Computed values

transition-state theory on rev-vdW-DF2//r2SCAN+rVV10 predicts that the reaction [C8H18O3P]H* + Hf(NMe2)4 → [C8H18O3P]Hf(NMe2)3* + HNMe2 (Hf(NMe2)4 = tetrakis(dimethylamido)hafnium) at a full inhibitor layer of octylphosphonic acid (bound by OctPO3H2 → PC8H18O3* + ½ H2; 5.4 per nm²) on bare W(110) (1.48 nm² cell, gas at 10 Pa) (remark: not checked against measurements; from a constrained structure, not a true saddle; the final products' energy is unknown; with estimated vibrations) has a log10 of the net rate per site in s⁻¹, ignoring competing reactions (150 °C) of -110.6, a log10 of the net rate per site in s⁻¹, ignoring competing reactions (250 °C) of -90.7 and a log10 of the net rate per site in s⁻¹, ignoring competing reactions (350 °C) of -77.2.